DFT results

- ZrCrN2 (R-3m): r2SCAN density of states within about 0.2 eV of the Fermi level 0.191 states/eV per atom, mean Fermi velocity 7.097 10⁵ m/s, spin polarisation near the Fermi level -75.97 %, largest spin moment on one atom 2.381 μB
- cupric oxide (P42/mmc), biaxially strained by +1.6% in the (001) plane: PBE+D3 density of states within about 0.2 eV of the Fermi level 0.544 states/eV per atom, mean Fermi velocity 3.039 10⁵ m/s